Computed values

tungsten disulfide [P6₃/mmc, No. 194] | HSE | calculated band-gap energy: 1.4 eV [experiment: band gap = 1.4 eV (2H, bulk, indirect)]